Calculated properties

cubic dysprosium oxide, point defect Crᵢ
functional: DFT (r2SCAN)
Bader charge on Cr for defect charge state q = +5: 2.02 e
Bader charge on Cr for defect charge state q = +4: 1.87 e
Bader charge on Cr for defect charge state q = +3: 1.70 e
Bader charge on Cr for defect charge state q = +2: 1.32 e
Bader charge on Cr for defect charge state q = +1: 0.96 e

O diffusion along the Σ3 (111)[1-10] symmetric tilt grain boundary in bcc W
functional: DFT (PBEsol)
remark: the same calculation in r2SCAN missed its lab check
solute segregation energy from the preferred site in bulk tungsten (negative for binding): -3.56 eV

gallium arsenide, (Hᵢ–S(As)) defect complex, charge +1, spin 1/2, about C3v symmetry, nucleus: S with 1 H at 1.60 Å and 3 Ga at 2.45 Å, part of the defect and with the most spin
functional: PBEsol on HSE06 geometries
remark: this charge is never the stable one; the isotropic part lacks core polarization
³³S Fermi contact hyperfine coupling: 70.9 MHz
anisotropic ³³S hyperfine parameter b (A∥ = a + 2b): 27.6 MHz

monoclinic gallium oxide, point defect Nb(Ga), at the Ga site with 6 O neighbors (average distance 2.00 Å), spin moment 0 μB in the +2 charge state and 1 μB in the +1 charge state
functional: hybrid DFT (HSE06)
remark: such energies were too low in their lab check
E_em for electron capture at q = +2 (vertical, if radiative): 0.06 eV
vertical photoionisation energy for electron release from charge state +1: 2.21 eV

Si(110) with H termination away from the reaction site, reaction SiH2Cl2(g) → SiHCl2* + H* (dissociative adsorption) at two top atoms that face each other across a trough (bare Si and bare Si), 1.25 nm² simulation cell
functional: r2SCAN+rVV10
remark: this method missed its lab check on barriers; a barrierless path may exist
E_a (relative to the adsorbed state): 0.06 eV
transition-state energy relative to the separated reactants: -0.22 eV
reverse activation energy: 2.11 eV
energetic span δE, max(E_j − E_i) with state j after state i: 0.06 eV

amorphous mixed oxide of indium, gallium and zinc in the atomic proportions 4:1:1, O atom (neighbours Zn at 1.97 Å (which has 5 O), In at 2.05 Å (5 O), In at 2.13 Å (6 O)), quenched sample no. 7, free of defects, convolved with a 1 eV broadening function, energies calibrated on the observed peak of ZnO
functional: r2SCAN with half a core hole
remark: such values missed their lab check; a learned potential made the glass
photon energy at which the O K-edge absorption cross section first reaches 0.25 Mb: 531.07 eV
absorption-weighted mean photon energy ⟨E⟩ at the O K edge from 528 to 548 eV: 538.49 eV
O K-edge XAS peak position (1st of 2 peaks): 534.4 eV
position of the 2nd of 2 oxygen K-edge absorption peaks: 537.6 eV

Mo(211) surface carrying 16.5 adsorbed bromine atoms per nm², with no termination before adsorption, reaction HBr(g) → Br(surface) + 1/2 H2(g), in-plane supercell area: 0.97 nm2
functional: rev-vdW-DF2//r2SCAN+rVV10
remark: r2SCAN+rVV10 missed its lab check; a rebuilt layer, which a real surface needn't reach; r2SCAN+rVV10's magnetism here may be an artefact
average ΔE of reaction over the coverage range from zero to the present coverage: -1.06 eV

O dangling bond (backed by one Si) with added H near the interface of amorphous SiO2 on monolayer MoS2, at a depth of 0.5 Å in amorphous SiO₂ from interface 1
functional: r2SCAN+rVV10
remark: one site in one model; includes a wider rearrangement of the stack; the defect moves or rebonds away from this site; a lower structure may be missing; the same calculation in HSE06 missed its lab check
binding energy (positive if bound) relative to interstitial H 5.1 Å into the amorphous SiO2 (Fermi level at the VBM of monolayer MoS2): 2.01 eV

fluorinated monoclinic HfO2(-111), with 18.3 F per nm², C atom (bonded to 3 H and N; C-N 1.45 Å; one of 9 alike) of intact adsorbed Ta(NMe2)5, coverage 0.76 per nm²
functional: r2SCAN+rVV10
remark: the surface is metastable, as it has a lower form; a bond of the surface opens
shortest C–H bond length: 1.09 angstrom
C-H bond length (max): 1.10 angstrom
height z (z = 0 at the top heavy atom of the adsorbate-free surface): 5.1 angstrom

Ge(100)-(2×1) with one OH and one H per dimer, all OH on the same side of the dimer row, reaction O-H* + TiCl4 → O-TiCl3* + HCl (first ligand exchange), 1.28 nm² simulation cell
functional: r2SCAN+rVV10
d(Ti-O) of the new bond, product: 1.73 angstrom

Ir [Fm-3m], H-N pair (interstitial H and interstitial N), 108-site supercell
functional: DFT (r2SCAN)
remark: not checked against measurements
E_b of the most stable configuration found (E_b > 0 for attraction): 0.074 eV

InGaZnO4 [P2/m], Li on Zn's site next to Zn on Ga's site, Ga and Zn ordered in rows, charge -1, spin 1/2, about C1 symmetry
functional: r2SCAN on HSE06 geometries
net unpaired spin on all gallium atoms combined: 0.00 electrons
net unpaired spin on all indium atoms combined: 0.00 electrons
net unpaired spin on all lithium atoms combined: -0.01 electrons
net unpaired spin on all oxygen atoms combined: 1.00 electrons
net unpaired spin on all zinc atoms combined: 0.01 electrons

O₃ on α-cristobalite SiO₂ (101) with 4.9 Si-H groups per square nanometre, adsorbed without dissociation, 0.61/nm²
functional: r2SCAN+rVV10
remark: at best metastable, as a reacted form is lower in r2SCAN+rVV10
energy cost of deforming the surface to its adsorbed geometry: 0.00 eV
distortion energy of the adsorbate, E_dist,ads: 0.00 eV
ΔE_int of the deformed adsorbate and slab: -0.25 eV
change in nonlocal dispersion energy on adsorption: -0.13 eV
ΔE_ZPE on adsorption: 0.02 eV
maximum adsorbate vibrational wavenumber (harmonic approximation): 1235 cm-1

amorphous GaZnO_x (Ga/Zn = 1/5), Zn atom (bonded to 4 O at 1.92 to 2.26 Å), quenched sample no. 6, free of defects
functional: DFT (r2SCAN)
remark: such values missed their lab check; a learned potential made the glass
⁶⁷Zn quadrupolar coupling constant C_Q: 33.6 MHz
quadrupole asymmetry parameter η: 0.39

wurtzite AlN with Mg on 12.5% of the cation sites and compensating vacancies on 4.17% of the N sites, no applied stress, one quasirandom Al₄₂Mg₆N₄₆ supercell, single-domain homogeneous reversal by way of the h-BN-type structure
functional: DFT (r2SCAN)
remark: the same calculation in r2SCAN+rVV10 missed its lab check; real films switch at far lower fields
intrinsic switching field from the maximum slope of the energy path, forward: 23.8 MV/cm
E_c (intrinsic, max. path slope, backward): 23.7 MV/cm

amorphous mixed oxide of indium, gallium and zinc in the atomic proportions 3:1:1, O atom (bonded to 2 In, 1 Ga and 1 Zn; 2.96 Å from the defect) at an O vacancy with one H 3.9 Å away (charge -1; as H on metal; the missing O was bonded to 2 In and 1 Zn; the metals nearest to the vacant site are Ga at 1.1 Å, Zn at 1.8 Å, Zn at 2.0 Å, In at 3.3 Å and Zn at 3.4 Å)
functional: DFT (r2SCAN)
remark: not checked against measurements; a learned potential made the glass; it may ionize in a larger cell; metals trap two of the electrons, and in HSE06 such forms are almost never as stable as charge +1; without the cell's charged background, about 0.2 eV higher per unit of positive charge; with the core hole its sign may differ
O 1s binding energy shift without final-state effects, relative to the O average in the defect-free film: 0.21 eV
O 1s binding energy shift in the initial-state approximation, relative to the same atom without the defect: -0.09 eV

Ru(0001), with a quarter layer of O in hcp hollows (2×2), Cl atom (bonded to Nb, and to 2 Ru of the surface) of intact adsorbed NbCl5, coverage 0.99 per nm²
functional: RPBE ΔSCF on r2SCAN+rVV10 geometries
remark: not checked against measurements
ΔE_B(Cl 2p3/2) + Φ(adsorbate-free surface), relative to the average over 5 Cl bonded to Nb in gaseous NbCl₅: -1.91 eV

one Ag adatom on adsorbate-free wurtzite ZnO(101̄0)
functional: r2SCAN+rVV10
remark: the program warned about an electronic state
d_min(adatom–O) at the saddle point of the lowest-energy hopping path: 2.42 angstrom
vertical distance above the clean surface's outermost atom at the saddle of the minimum-barrier hop: 1.47 angstrom
net Bader charge at the saddle point of the lowest-energy hopping path: 0.21 e
abs(μ_spin) on the adatom (Hirshfeld, easiest-hop saddle): 0.44 Bohr magnetons

zero-bias MIM junction of FE Hf₀.₅Zr₀.₅O₂(001) (Pca2_1) with Rh(110) on both sides, 8 cation planes thick, ordered alloy, fcc Rh strained to fit the film, abrupt single-domain model, polarization counted from cubic fluorite, polarized from bottom to top, with one O moved from the film's outermost layer into the electrode at the bottom interface, one per 79 Å², neutral cell, planes counted from the interface that the polarization points away from
functional: r2SCAN+rVV10
remark: not checked against measurements; an electrode reconstructed; the defect may be spread over several sites
local band energy relative to E_F in cation plane 1, with the defect minus without: -0.19 eV

Si–Si oxidation reaction between the HO₂⁻ anion and the SiH(SiH₃)₂–SiH₃ molecular cluster model of silicon in water, no additional explicit water molecules, 1 M etchant, stepwise oxidation
functional: B3LYP-D4/C-PCM
remark: this method missed its lab check; with so few waters the barrier may be far off
free-energy increase ΔG at 25 °C between the two states identified by ωB97M-V as setting the barrier: 13.7 kJ mol⁻¹

atomic oxygen occupying a subsurface interstice of aluminum/ruthenium-terminated RuAl(110), least strongly bound atom of the O adlayer (10.5 nm⁻², 8 per cell), lowest-energy site at a depth of up to 2.15 Å, other adatoms remaining on the surface
functional: BEEF-vdW on rescaled rev-vdW-DF2 geometries
remark: the same calculation in rev-vdW-DF2 missed its lab check on pure metals
energy relative to the adsorbed state O*: 0.84 eV

InAl3As4 [P-43m], Zr on Al's site, an ordered alloy
functional: DD-RSH-CAM
remark: a lower state may be missing; this method missed its lab check on levels
zero-phonon energy for hole capture at a centre of charge 0: 1.38 eV
Franck–Condon relaxation energy on hole trapping by the 0 charge state: 0.12 eV
emission peak energy for radiative hole capture in charge state 0: 1.26 eV
emission FWHM at 300 K for hole capture in charge state 0: 0.19 eV

amorphous Ga-Zn oxide (Ga:Zn = 5:1), O atom (bonded to 3 Ga; 3.17 Å from the defect) at interstitial H (charge -1; as H on metal; nearest metals Ga at 1.5 Å, Zn at 2.2 Å, Ga at 2.7 Å, Ga at 3.0 Å and Ga at 3.3 Å)
functional: DFT (r2SCAN)
remark: such values missed their lab check; a learned potential made the glass; usually not the lowest form at this charge; includes a lasting rearrangement of the glass
¹⁷O C_Q: 4.20 MHz
quadrupole asymmetry parameter η: 0.74

tantalum carbide [Fm3̄m], Y diffusion via vacancies, Ta-site substitutional–vacancy pair, vacancy also on the Ta site
functional: DFT (r2SCAN)
QTAIM charge of Y in the ground-state configuration: 1.73 e
μ(Y) in the lowest-energy state: 0 Bohr magnetons
defect relaxation volume in the ground state: 4.6 Å³
d_min(Y-C) in the lowest-energy configuration: 2.33 angstrom

reaction RuCl2(CO)3* → RuCl2(CO)2* + CO* on Ru/Si-terminated CsCl-type RuSi(110) precovered with 5.1 Cl per nm², periodic surface cell of 0.97 square nanometres
functional: harmonic transition-state theory on optB88-vdW//rev-vdW-DF2
remark: the same calculation in rev-vdW-DF2 missed its lab check on clean surfaces' barriers; the surface itself rearranges; an adsorbed state may be short-lived; the saddle has no imaginary mode on a rigid slab; the layer rearranges into a higher form than its reference, and a lower one may exist; may be too fast, as any rise to the separated fragments isn't counted
log10 of the forward rate constant in s⁻¹ at 200 °C: 4.7
log10 of the forward rate constant in s⁻¹ at 300 °C: 6.1
log10 of the forward rate constant in s⁻¹ at 400 °C: 7.0

amorphous InZnO_x (In/Zn = 2/1), O atom (bonded to 3 In and 1 Zn; 3.56 Å from the defect) at an O vacancy (charge +2; the missing O was bonded to 1 In and 3 Zn; nearest metals Zn at 1.9 Å, Zn at 2.3 Å, Zn at 2.4 Å, In at 2.5 Å and In at 3.3 Å)
functional: LAK on r2SCAN geometries
remark: such values missed their lab check; a learned potential made the glass
¹⁷O C_Q: -1.38 MHz

vacant O site near the amorphous Al₂O₃/monolayer MoS₂ interface, in a-Al₂O₃, 4.8 Å from interface 2, site bonded to 3 Al, E_F at the monolayer MoS₂ VBM, referenced to molecular O₂
functional: HISS
remark: one site in one model; not checked against measurements
defect formation energy in charge state +1: 3.79 eV
defect formation energy in charge state 0: 7.22 eV

beta-silicon nitride, (Si(N)–Mg(Si)) defect complex, at the N site with 3 Si neighbors (average distance 1.74 Å), spin moment 1 μB in the -2 charge state and 0 μB in the -3 charge state
functional: HISS
remark: the pair isn't bound at some charges; such values missed their lab check
emission FWHM at 0 K for hole capture in charge state -3: 0.58 eV

amorphous In-Ga-Zn oxide (In:Ga:Zn = 5:1:6), O atom (bonded to 1 In and 3 Zn; 3.56 Å from the defect) (the lower in coupling of 2 such) at interstitial H (charge -1; as a hydroxyl; nearest metals Zn at 2.3 Å, Zn at 2.6 Å, In at 2.7 Å, In at 2.9 Å and In at 2.9 Å)
functional: DFT (r2SCAN)
remark: such values missed their lab check; a learned potential made the glass; it may ionize in a larger cell; metals trap two of the electrons, and in HSE06 such forms are almost never as stable as charge +1; includes a lasting rearrangement of the glass
¹⁷O C_Q: -1.90 MHz
quadrupole asymmetry parameter η: 0.57

the reaction CH2CNH* → CH2CN* + H* on Ni/Si-terminated NiSi(010) (axes b < a < c)
functional: r2SCAN+rVV10//rev-vdW-DF2
remark: not checked against measurements
reaction energy at infinite separation of the adsorbed species: 0.33 eV

amorphous In-Ga oxide (In:Ga = 1:5), O atom (bonded to 1 In and 2 Ga; 3.77 Å from the defect) at interstitial H (charge -1; as H on metal; nearest metals Ga at 1.5 Å, Ga at 3.0 Å, Ga at 3.0 Å, Ga at 3.2 Å and Ga at 3.3 Å)
functional: DFT (r2SCAN)
remark: not checked against measurements; a learned potential made the glass; usually not the lowest form at this charge; without the cell's charged background, about 0.2 eV higher per unit of positive charge; with the core hole its sign may differ
O 1s binding energy shift without final-state effects, relative to the O average in the defect-free film: 0.04 eV
O 1s binding energy shift in the initial-state approximation, relative to the same atom without the defect: -0.14 eV

amorphous InZnO_x (In/Zn = 5/1), In atom (neighbours O at 2.07, 2.17, 2.19 and 2.20 Å; H at 1.87 Å; nearest metal In at 3.04 Å; 1.87 Å from the defect) at interstitial H (charge -1; as H on metal; nearest metals In at 1.9 Å, In at 2.0 Å, Zn at 2.7 Å, In at 3.2 Å and In at 3.4 Å)
functional: HSE06 ΔSCF on r2SCAN geometries
remark: not checked against measurements; a learned potential made the glass; usually not the lowest form at this charge; without the cell's charged background, about 0.2 eV higher per unit of positive charge
E_B(In 3d) − ⟨E_B(In 3d, defect-free film)⟩: 0.26 eV